1. (001) facet of SnF4, reaction Sn* + 4 F* + 2 HI(g) → Sn vacancy + SnF2I2(g) + 2 HF(g) at a top Sn atom (originally bonded to 6 F), 1.65 nm² cell: r²SCAN+rVV10 (remark: this method missed its lab check on which materials etch) total reaction energy per atom removed 3.18 eV
2. bulk solid phase of HfF4 (space group C2/c), etch reaction HfF4(s) + 4 iPrOH(g) → Hf(OiPr)4(g) + 4 HF(g): rev-vdW-DF2//r²SCAN+rVV10 (remark: only r2SCAN+rVV10 has a lab check's verdict) total reaction energy per atom removed 3.65 eV